Simulation summary

* the reaction SiH2* → SiH* + H* on Si-terminated Mo3Si(110): RPBE//rev-vdW-DF2 (remark: not checked against measurements) reaction energy at infinite separation of the adsorbed species 0.28 eV
* low-density amorphous InGaZnO4 (4.75 g/cm³), In atom (neighbours O at 2.09, 2.10, 2.15, 2.19 and 2.23 Å; nearest metal Ga at 2.99 Å; 4.68 Å from the defect) at an O vacancy holding one H (charge 0; as H on metal; the missing O was bonded to 1 In, 1 Ga and 1 Zn; nearest metals Zn at 1.7 Å, Ga at 1.9 Å, In at 2.8 Å, Ga at 3.2 Å and Zn at 3.7 Å): HSE06 on r2SCAN geometries (remark: a learned potential made the glass; it may ionize in a larger cell; this form is never the stable one in HSE06) s-like net spin within the atom's PAW radius 0.008 electrons, p-orbital spin population in the atom's PAW sphere 0.000 electrons, d-projected spin population within the atomic PAW sphere 0.000 electrons
* gas-phase dissociation CoCp(CO)(PH3) → CoCp(PH3) + CO: PBE0-D3(BJ)//ωB97X-D3(BJ) (remark: not checked against measurements) bond strength (BDE, 0 K) 1.32 eV
* amorphous mixed oxide of indium, gallium and zinc in the atomic proportions 2:1:2, O atom (bonded to 2 In and 1 Ga; to 3 In and 1 Ga without the defect; 3.51 Å from the defect) at interstitial H (charge -1; as a hydroxyl; nearest metals Zn at 2.3 Å, Zn at 2.4 Å, In at 2.5 Å, In at 2.7 Å and In at 3.3 Å): HSE06 on r2SCAN geometries (remark: such values missed their lab check; a learned potential made the glass; metals trap two of the electrons, and in HSE06 such forms are almost never as stable as charge +1; includes a lasting rearrangement of the glass; the sign means little, as η is near 1) ¹⁷O quadrupole coupling C_Q (eQV_zz/h) 4.10 MHz
* Σ65 (810)[001] symmetric tilt grain boundary in fcc Ir: RPBE (remark: the same calculation in r2SCAN missed its lab check) excess energy of the grain boundary per unit area 1.717 J m-2
* O-transfer step from adsorbed CHCO to the Ru(10-11) surface, CHCO* → CHC* + O*: optB88-vdW//rev-vdW-DF2 (remark: the same calculation in rev-vdW-DF2 missed its lab check) activation barrier relative to the adsorbed reactant 0.72 eV
* short-circuited Pt(001)/BaTiO3(001)/Pt(001) capacitor with a tetragonal P4mm film, abrupt interfaces, fcc Pt metal strained to match a single-domain, BaO-terminated film of 17 cation planes, biaxial film strain -2%: RPBE on r2SCAN+rVV10 geometries (remark: not checked against measurements) out-of-plane electric field E_z inside the film (negative if antiparallel to P) 1.2 MV/cm
* self-supporting (110)-cut sheet of tetragonal anatase (I41/amd) TiO2 made up of 8 layers of cations, no adsorbates: HSE06 on r2SCAN+rVV10 geometries (remark: not checked against measurements) E_surf (mean of both faces) 1.21 J m-2, abs(E_vac(top face) − E_vac(bottom face)) 0.01 eV
* gaseous Sn(SiH3)Cl: ωB97X-D3(BJ) permanent electric dipole moment (μ) 2.70 D
* gas-phase reaction P(NEt2)3 → P(NEt2)2 + NEt2: PBE0-D3(BJ) r(P-N), leaving ligand, reactant geometry 1.735 Å, total Mayer-Wiberg bond order to the leaving ligand 0.83, relaxed force constant (1/compliance constant) of the scissile bond 332 N/m, q_Bader(leaving ligand) in the reactant -0.68 e, electronic dissociation energy to frozen fragments 325 kJ mol⁻¹
* C (space group Fd-3m), Sb solute atom at an C lattice site, coherent TB on (111),, charge state +1: PBEsol on r2SCAN geometries (remark: not checked against measurements) segregation energy at the site closest to the fault plane (negative = bound) -0.444 eV
* bare monoclinic ZrO2(001), etch step HCl(g) → Cl (on 2 Zr) + H (on 1 O) (HCl splitting its H-Cl bond, starting over Zr and O), 1.07 nm² cell: RPBE//r2SCAN+rVV10 (remark: not checked against measurements; other bonds change too; the surface is metastable, as it has a lower form) energy of the same dissociation (from the separated reactants to its lowest product found, which may be bonded otherwise than in the equation) -1.62 eV
* clean (110) facet of W, reaction Mo(MeCp)(CO)2(NO) → O* + C8H7MoNO2* (Mo(MeCp)(CO)2(NO) = dicarbonyl(methylcyclopentadienyl)(nitrosyl)molybdenum) at a full inhibitor layer of acetic acid (bound by AcOH → C2H3O2* + ½ H2; 7.4 per nm²), less one molecule per cell,, 1.48 nm² surface unit cell, gas-phase pressure of 10 Pa: transition-state theory on rev-vdW-DF2//r2SCAN+rVV10 (remark: not checked against measurements; with estimated vibrations) Arrhenius activation energy of the surface reaction starting from the adsorbed state at 250 °C 1.76 eV, log10 of the surface reaction rate constant relative to the adsorbed state, k in s⁻¹, T = 250 °C -8.1, log10 of the fraction of impinging molecules that react at 250 °C -23.0
* gaseous In(OH)2, name: dihydroxoindium: ωB97M-V without VV10//ωB97X-D3(BJ) (remark: not checked against measurements) static electronic polarizability (α_xx + α_yy + α_zz)/3 7.88 Å3
* gaseous SiH(NMe2)3, name: tris(dimethylamino)silane (3DMAS): ωB97M-V//ωB97X-D3(BJ) (remark: not checked against measurements) vertical ionization energy 7.79 eV, adiabatic ionization energy (AIE) 7.43 eV
* a-InZnO (In:Zn = 1:1), Zn atom (bonded to 4 O; 2.90 Å from the defect) at an O vacancy (charge +2; the missing O was bonded to 3 In; nearest metals In at 1.9 Å, In at 2.1 Å, In at 2.6 Å, Zn at 2.9 Å and Zn at 3.3 Å): r²SCAN (remark: such values missed their lab check; a learned potential made the glass) ⁶⁷Zn NQCC (C_Q) 22.0 MHz, η_Q 0.47
* hydrogenated a-SiCN containing 21 atom % H (Si46N32C26H28 supercell), reaction Si-C + HF → Si-F + H-C of one molecule with one Si-C bond, at one 1.88 Å bond picked as typical, with the attacked Si bonded to 4 C, and the leaving C to 1 H and 3 Si at angles of 92°, 113° and 137° to the bond, in the product: r2SCAN+rVV10 (remark: the glass is a bond-switching model) Si–C distance for the scissile bond (attacked to departing atom) 2.47 Å, distance between the attacked Si and the F of the molecule 1.66 Å, separation of the migrating hydrogen from the molecule-derived fluorine 1.99 Å, distance between the leaving-group carbon and the transferring hydrogen 1.09 Å
* the reaction CH3NCH* → CH3N* + CH* on Si-terminated ZrSi2(021) (axes c < a < b): rev-vdW-DF2 C-N bond length in the transition state (breaking bond) 1.95 Å, ν‡ (magnitude of the imaginary frequency, fixed slab) 412 cm⁻¹, total net Bader charge of the adsorbed species in the TS geometry -1.99 e, ZPE difference between transition state and initial state -0.09 eV
* bond scission in MoO2Cl* yielding MoO2* + Cl* on hexagonal MoSi2(10-11) terminated by Si atoms: harmonic transition-state theory on r2SCAN+rVV10//rev-vdW-DF2 (remark: the same calculation in rev-vdW-DF2 missed its lab check on barriers) log10(k_1/s⁻¹), forward step, T = 200 °C 5.3, log10(k_1/s⁻¹), forward step, T = 300 °C 6.6, log10(k_1/s⁻¹), forward step, T = 400 °C 7.4, log₁₀(k_−1/s⁻¹), reverse step, per site with θ = 1 for each reacting adsorbate, T = 300 °C 6.5
* Σ3 [1-10](111) symmetric tilt grain boundary in RuAl of CsCl type, doped with H on an interstitial site, one solute per 0.62 nm² of boundary area: RPBE (remark: not checked against measurements; the fracture surfaces are metastable) Rice-Wang strengthening energy per solute atom (positive = strengthening, negative = embrittling), solute in its most stable site on either fracture surface -1.10 eV
* diffusion of the interstitial H along the Σ5 (310)[001] symmetric tilt grain boundary in diamond-cubic Si, charge state 0: HSE06 (remark: not checked against measurements) migration energy along [001] 0.65 eV, migration energy along [1-30] 0.55 eV, lowest activation energy for migration along the boundary minus that in the bulk 0.15 eV, migration barrier in the easiest direction minus the bulk's, plus the segregation energy -0.36 eV
* rutile TiO2 supercell (16 formula units) containing 1 titanium vacancy and 4 F substituting for O, space group P1, lowest-energy configuration sampled, fully relaxed at zero pressure, a ≤ b in the parent rutile frame: PBEsol (remark: not checked against measurements; the cell is polar, so this may be a frozen ferroelectric's response; undoped rutile TiO2 comes out much too soft; includes local shifts around the defects) P_ionic from formal oxidation states 8.5 μC/cm²
* Al substituting for Hf at the 180° domain wall on (110) in ferroelectric orthorhombic (Pca2_1) HfO2, with the tetragonal pattern reversed and the polar layers in register, charge -1, defect at (0, 0, 0) of the non-polar parent's cell, one defect per 73 Å² of wall, wall moving with oxygen crossing the cation plane: HSE06 on r2SCAN+rVV10 geometries (remark: not checked against measurements; depends on the cell's width; a lower path may be missing; uncorrected for its images' field, which can attract the wall) energy barrier for the domain wall to step through the defect in the easier direction 0.364 eV, E_a for the wall step through the defect, harder direction 0.548 eV, overall barrier to wall passage through the defect, lower-barrier direction 0.526 eV, overall energy barrier for the domain wall to pass the defect, harder direction 0.548 eV
* θ-TaN (space group P-6m2), Zn migration by the vacancy mechanism, path: the lowest for long-range travel within one plane, on Ta's site, paired with a vacancy of Ta: PBEsol (remark: a doubtful electronic state; not checked against measurements) minimum eigenvalue of ΔP_ij = P_ij(saddle) − ⟨P_ij(ground state)⟩, averaged over orientations, P being the elastic dipole tensor (positive for expansion) 1.4 eV, middle eigenvalue of ΔP = P_saddle − ⟨P_ground state⟩, with ⟨ ⟩ the average over orientations (positive for lattice expansion) 3.3 eV, largest eigenvalue of ΔP_ij = P_ij(saddle) − ⟨P_ij(ground state)⟩ averaged over orientations (positive for lattice expansion) 14.4 eV